First-principles data

Formula, Case, Theory, Remark, "E_slab+ads − E_slab − E_ads,free [eV]"
"RuO₄/α-cristobalite SiO₂(101), surface groups: 2.4 OSiMe3 nm⁻² + 2.4 OH nm⁻²", "coverage 0.61 per nm², intact", RPA@PBEsol//r2SCAN+rVV10, "not checked against measurements; one of several forms of this termination; at best metastable, as a reacted form is lower in r2SCAN+rVV10", -0.37